According to r2SCAN+rVV10, HfPd2Se6 in C2/m, no. 12 (+1% biaxial strain parallel to (010)) (remark: doubtful: the gap is so narrow that the bands may be crossed or inverted) has a theoretical energy band gap of 0.12 eV.

At the HSE06 level, fluorite-type SnO2 shows a theoretical energy band gap of 1.62 eV. Experiment gives SnO2 (rutile, P42/mnm) a band gap of 3.6 eV (single crystal).